the gas-phase dissociative electron attachment e⁻ + MgCl(OEt) → Mg(OEt) + Cl⁻ was studied in CCSD(T)//ωB97X-D3(BJ) (remark: not checked against measurements), where its thermochemical threshold energy at 0 K equals 1.27 eV.
an isolated pair of neutral Mn and Lu atoms (lowest electronic state found, relative to the separate atoms) was studied in scalar-relativistic ωB97M-V (remark: not checked against measurements), where its interaction energy (2.2 Å apart) equals 0.644 eV.